Computed values

Crystal  Symmetry  System  Theory  Remark  Result
tetragonal Pd₅Cu₄  I4/mmm, tetragonal  -  PET-MAD-S 1.6 (machine-learned potential)  -  lowest zone-centre optic mode frequency (negative when imaginary) 101.5 cm^-1
Na2NbVS4  P-6m2  -  LDA  -  lowest zone-centre optic mode frequency (negative when imaginary) 61.90 cm^-1
trigonal Cd₂HgSSe₂  P-3m1, trigonal  -  GGA-PBEsol  -  lowest zone-centre optic mode frequency (negative when imaginary) -57.58 cm^-1; R at 589 nm 36.01 %; n at 589 nm 3.832; n at 193 nm 1.079; k (193 nm) 1.797
trigonal Nb₂Ti₄Ta₃  P-3m1, trigonal  -  SevenNet-l3i5 (machine-learned potential)  -  lowest zone-centre optic mode frequency (negative when imaginary) 50.57 cm^-1
tetragonal ordered Mg₀.₂Cd₀.₈Se  I-4, tetragonal  -  r²SCAN  -  lowest zone-centre optic mode frequency (negative when imaginary) 48.71 cm^-1
cubic Ba₂AlNbO₆  Fm-3m, cubic  -  SevenNet-l3i5+D3(BJ) (machine-learned potential)  -  lowest zone-centre optic mode frequency (negative when imaginary) 133.4 cm^-1
tetragonal Au₃GaTe₄  I-42m, tetragonal  -  GGA-PBEsol  -  lowest zone-centre optic mode frequency (negative when imaginary) 32.05 cm^-1
tetragonal CSe₂  P4₂/mnm, tetragonal  at 2 gigapascals  rVV10  -  lowest zone-centre optic mode frequency (negative when imaginary) 47.80 cm^-1
tetragonal Sn₂GeSiN₄  I-4, tetragonal  -  PET-OMAD-S (machine-learned potential)  -  lowest zone-centre optic mode frequency (negative when imaginary) -237.3 cm^-1
hexagonal CaScAu  P-62m, hexagonal  -  PET-OMat-S (machine-learned potential)  doubtful: it relaxed to a cell whose proportions differ from the given one's by over 8%  lowest zone-centre optic mode frequency (negative when imaginary) -48.15 cm^-1
W2Ru5Co  Amm2  -  PET-OMat-S (machine-learned potential)  -  lowest zone-centre optic mode frequency (negative when imaginary) 91.22 cm^-1
SrPbO3  I4/mcm  -  SevenNet-0 (machine-learned potential)  -  lowest zone-centre optic mode frequency (negative when imaginary) -124.4 cm^-1